| crystal | space group | case | method | remark | result |
|---|---|---|---|---|---|
| indium gallium oxide (amorphous, 3 In per 1 Ga) | - | In atom (bonded to 6 O; 2.44 Å from the defect) at interstitial H (charge -1; as a hydroxyl; nearest metals In at 2.4 Å, In at 2.6 Å, In at 2.8 Å, In at 2.8 Å and In at 3.5 Å) | HSE06 on r2SCAN geometries | such values missed their lab check, which had only other elements; a learned potential made the glass; it may ionize in a larger cell; metals trap two of the electrons, and in HSE06 such forms are almost never as stable as charge +1; includes a lasting rearrangement of the glass | quadrupole coupling C_Q of ¹¹⁵In -147 MHz |
| amorphous multicomponent oxide with In, Ga and Zn cations in a mole ratio of 1:2:1 | - | O atom (neighbours Ga at 1.88 Å (which has 4 O), In at 2.07 Å (4 O), Zn at 2.09 Å (4 O), Ga at 2.11 Å (5 O); 2.47 Å from the defect) at an O vacancy (charge +2; the missing O was bonded to 2 In, 1 Ga and 1 Zn; nearest metals Ga at 2.1 Å, In at 2.3 Å, Zn at 2.6 Å, In at 3.1 Å and Zn at 3.3 Å) | HSE06 on r2SCAN geometries | such values missed their lab check; a learned potential made the glass | quadrupole coupling C_Q of ¹⁷O 3.54 MHz; field-gradient asymmetry η 0.49 |
| bare Ir(111) slab | - | B atom (bonded to 3 C, and to 3 Ir of the surface) of intact adsorbed BMe3, adsorbed at a surface density of 0.98 × 10¹⁴ per cm² | PBEsol ΔSCF on r2SCAN+rVV10 geometries | not checked against measurements; at best metastable, as a reacted form is lower | core-level B 1s binding-energy shift (relative to B bonded to 3 C in gaseous BMe3, after adding the adsorbate-free surface's work function) -1.19 eV |
| (NH2 + H)/AlN(10-10) (one Al-NH2 bond per top Al, one N-H bond per top N) | - | Cl atom (bonded to B; accepting an H bond from N; one of 2 alike) of intact adsorbed BCl3, adsorbed at a surface density of 1.08 × 10¹⁴ per cm² | r2SCAN+rVV10 | - | bond length Cl-B 1.87 Å; hydrogen-bond length from H to its acceptor (accepted from N) 2.33 Å; height above the adsorbate-free surface's top heavy atom 1.3 Å |
| bare monoclinic ZrO2(001) | - | ordered monolayer of the phosphonic acid C18H39O3P (R-PO(OH)2 → RPO3H* + H*, R = octadecyl, H* on a surface anion), 3.73 molecules per nm², 1 per cell | optB88-vdW on rev-vdW-DF2 geometries | not checked against measurements; the surface may rebuild to a lower form; includes a rearrangement of the surface | reaction energy per molecule (from the uncoated surface and the gas, negative if favourable) -5.43 eV |
| bare anatase TiO2(101) | - | one impact of a neutral 25 eV Ar atom, normal incidence (θ = 0°), target point 0.1 Å from the highest Ti atom, passing 1.58 Å from O at top level and 0.10 Å from Ti 0.9 Å beneath the top, slab held at 0 K | PBEsol on r2SCAN geometries | not checked against measurements; one trajectory, not a mean | lasting energy change (of the relaxed slab and whatever left it, at rest, over the untouched slab and the free projectile) 2.42 eV |
| α-aluminium oxide | - | Ga_Al–Ga_Al, -1 charge state, S = 1/2, symmetry close to C1 | r2SCAN on HSE06 geometries | this charge is never the stable one | net spin on all the Al atoms 0.04 electrons; net spin on all the Ga atoms 0.43 electrons; net spin on all the O atoms 0.53 electrons |
| clean C54-TiSi2(001) | - | F atom (bonded to C; F-C 1.35 Å; one of 2 alike) of intact adsorbed hexafluorobutadiene, adsorbed at a surface density of 0.64 × 10¹⁴ per cm² | PBEsol ΔSCF on r2SCAN+rVV10 geometries | not checked against measurements; the thin slab distorts; the surface is metastable, as it has a lower form; at best metastable, as a reacted form is lower | core-level F 1s binding-energy shift (relative to F bonded to C in gaseous C4F6, a mean over 2 such atoms, after adding the adsorbate-free surface's work function) -3.22 eV |
| the reaction 5 Ti(N(CH3)2)4(g) + 3 SiCl4(g) → Ti5Si3(s) + 20 CH3NCH2(g) + 4 H2(g) + 12 HCl(g) | - | - | ωB97M-V with measured sublimation enthalpies and rev-vdW-DF2's formation energy of the solid | this method missed its lab check | reaction enthalpy at 298 K 29.64 eV |
| α-quartz germanium oxide | - | N_O–Y_Ge, charge +1, spin 1/2, about C1 symmetry, nucleus: Ge with 3 O at 1.73 to 1.79 Å and 1 N at 1.89 Å, part of the defect, 1.89 Å from the atom with the most spin | PBEsol on HSE06 geometries | a lower, rearranged state exists | quadrupole coupling eQVzz/h of ⁷³Ge 26.8 MHz; net spin on the atom (in its Voronoi cell) 0.004 electrons |
| amorphous multicomponent oxide with In, Ga and Zn cations in a mole ratio of 2:3:1 | - | O atom (neighbours Ga at 1.83 Å (which has 4 O), Zn at 1.89 Å (5 O), In at 2.16 Å (5 O); 2.97 Å from the defect) at an O vacancy (charge 0; the missing O was bonded to 2 In and 1 Ga; nearest metals Ga at 1.5 Å, In at 2.4 Å, In at 2.5 Å, Zn at 2.9 Å and Ga at 2.9 Å) | r2SCAN with a full core hole | such values missed their lab check; a learned potential made the glass | shift of the onset of the O K-edge absorption (relative to the same atom without the defect) -0.28 eV; shift of the centroid of the O K-edge absorption (relative to the same atom without the defect) -0.01 eV |
| HfO2 on Ge(001) | - | Ge atom (bonded to 1 F at 1.78 Å and 3 Ge at 2.45 to 2.46 Å; bonded to the added F; 0.7 Å into the Ge from the interface) at a Ge dangling bond (backed by three Ge) with added F (charge 0; 0.1 Å into the amorphous HfO2 from the interface) in a stack | r2SCAN ΔSCF on HSE06 geometries | atoms' shifts narrowly missed their lab check; one small model of the interface; includes a wider rearrangement of the stack; atoms move off their sites | core-level Ge 2p binding-energy shift (relative to the mean line inside the Ge without the defect) 0.00 eV |
| trimolybdenum silicide | Pm-3n, no. 223 | randomly located oxygen interstitial defects (O_i), c = 12.0/100 per lattice site, no phonons, direction-averaged | r2SCAN + Kubo-Greenwood on PBEsol geometries | not checked against measurements; the interstitials may not be on their most stable site; another site could change it twofold or more | residual resistivity 111 μΩ cm; residual resistivity per defect concentration 9.3 μΩ cm per % of sites |
| gas-phase ion-pair formation e⁻ + Si(iBu)F3 → SiF3⁻ + iBu⁺ (rearranged) + e⁻ | - | - | CCSD(T)//ωB97X-D3(BJ) | not checked against measurements | thermochemical threshold energy at 0 K 8.45 eV |
| interstitial O near the a-HfO2/a-SiO2 interface | - | 6.0 Å deep in the amorphous HfO2 measured from interface #1, number of bonds: 2 to O for charge +2 e, 3 to Hf for charge -2 e | r2SCAN meta-GGA | one site in one model; the same calculation in HSE06 missed its lab check | transition level above valence band of amorphous HfO2 (+2/+1) 0.45 eV; transition level above valence band of amorphous HfO2 (+1/0) 0.65 eV |
| Si–Ge oxidation reaction between HO2⁻ and the Si(OH)2F–GeH3 molecular cluster model of SiGe in aqueous solution | - | 3 more waters included explicitly, 1 mol dm⁻³ etchant, oxidation proceeds stepwise | ωB97M-V/C-PCM//B3LYP-D4 | this method missed its lab check | Gibbs energy of the reactant complex relative to the separated reactants (25 °C) -28.8 kJ/mol; Gibbs energy of the intermediate relative to the separated reactants (adduct, 25 °C) -39.1 kJ/mol; Gibbs energy of the second transition state relative to the separated reactants (Ge-O forms, Si-Ge breaks and O-O breaks, 25 °C) -5.0 kJ/mol; Gibbs energy of the product complex relative to the separated reactants (25 °C) -485.1 kJ/mol |
| phosphosilicate glass (P/Si molar ratio 0.125, simulated as Si32P4O74) | - | reaction P-O + H2S → P-SH + H-O of one molecule with one P-O bond, for cleavage of an individual 1.58 Å P–O bond chosen for a low-lying transition state, target P bearing 4 O, departing O shared by 1 P and 1 Si, bridging angle 143° | PBE0-D3(BJ) on r2SCAN+rVV10 geometries | the same calculation in r2SCAN+rVV10 missed its lab check on reaction energies; the glass is a bond-switching model | reaction energy (from the free gas and the empty glass, negative if favourable) -0.12 eV |
| β-gallia | C2/m, no. 12 | Cd_Ga, octahedral Ga site, -1 charge state, free-carrier scattering neglected, defect concentration 1×10²⁰ cm⁻³, directionally averaged | HSE06 (partly with r2SCAN force constants) + T-matrix and Boltzmann transport | the same calculation in r2SCAN missed its lab check on dopants that give free carriers; the defect's scattering is probably a little low | lattice thermal conductivity at 300 K (free paths limited by boundaries to 20 nm) 5.02 W/(m K); lattice thermal conductivity at 300 K (free paths limited by boundaries to 100 nm) 7.64 W/(m K); lattice thermal conductivity at 300 K (free paths limited by boundaries to 1000 nm) 11.2 W/(m K) |
| interstitial O near the a-HfO2/a-InGa3Zn2O8 interface | - | 3.4 Å deep in the a-HfO2 layer measured from interface 2, with bonds to 2 Hf and 1 O when charged +2, and to 3 Hf when charged -2 | HSE06 hybrid DFT | one site in one model | net spin moment (charge state +2) 0.00 μB; length of the O atom's shortest bond, to O (charge state +2) 1.468 Å; intrinsic atomic orbital (IAO) charge of the O atom (charge state +2) -0.41 e |
| Al2O3/GaN(0001) interface | - | Ga vacancy (charge -3; 6.1 Å into the GaN from the interface at the Ga face (0001) of GaN; nearest its centre are N at 2.1 Å, N at 2.1 Å and N at 2.1 Å) in a stack | PBEsol on HSE06 geometries | atoms' shifts narrowly missed their lab check; one small model of the interface; the glass has partly ordered | initial-state N 1s binding-energy shift caused by the defect (mean over 3 atoms 2.1 Å from the defect's centre) -2.29 eV; initial-state N 1s binding-energy shift caused by the defect (one atom 2.5 Å from the defect's centre) -1.65 eV; initial-state Ga 2p binding-energy shift caused by the defect (mean over 6 atoms 3.1 Å from the defect's centre, the lower in value of 2 sorts there) -1.23 eV; initial-state Ga 2p binding-energy shift caused by the defect (mean over 2 atoms 3.1 Å from the defect's centre, the higher in value of 2 sorts there) -0.93 eV; initial-state Ga 2p binding-energy shift caused by the defect (mean over 3 atoms 3.2 Å from the defect's centre, the lower in value of 2 sorts there) -1.23 eV; initial-state Ga 2p binding-energy shift caused by the defect (one atom 3.2 Å from the defect's centre, the higher in value of 2 sorts there) -0.97 eV |
| third intermediate in the aqueous cleavage of the Si-Si bond of SiH(SiH3)F-SiH3 (a cluster model of silicon) by NH2O⁻ | - | 3 further explicit waters, etchant at 1 mol/L, associative path; at this point: with the bond broken and a new group on the center | B3LYP-D4/C-PCM | - | Si-Si distance (bond to the leaving group) 4.408 Å |
| Ga substituting for As near the interface of HfO2 on GaAs(110) | - | depth 1.1 Å into GaAs from interface 1 (top GaAs(110)/HfO2 interface), bonded to 3 Ga and 1 Hf | HSE06 hybrid DFT | one site in one model; this method missed its lab check | isotropic Ga-69 hyperfine coupling of the atom with the most spin (charge state +1) -104.1 MHz |
| second transition state in the aqueous cleavage of the In-O bond of In(OH)2(H2O)-OGa(OH)2(H2O) (a cluster model of an oxide of In, Ga, Zn or Sn, such as IGZO or ITO) by HF with H3O⁺ | - | 3 further explicit waters, etchant at 1 mol/L, its parts already together, a path on which the metal first binds the new group; at this point: In-O breaks | B3LYP-D4/C-PCM | - | In-O distance (bond to the leaving group) 2.732 Å; magnitude of the imaginary frequency 91 cm-1 |
| tetragonal (P42/nmc) phase of ZrO2 doped with Ba on 6.25% of cation sites, with 3.12% of the O sites vacant for charge compensation | - | εxx = εyy = -2% referred to the polar phase's (001) plane, this phase's own lowest-energy orientation, one SQS realization, Zr30Ba2O62 | DFT-LDA | the same calculation in r2SCAN+rVV10 missed its lab check; the tetragonal cell is distorted, and is tetragonal only on average | energy relative to the polar Pca21 film -18.6 meV per formula unit |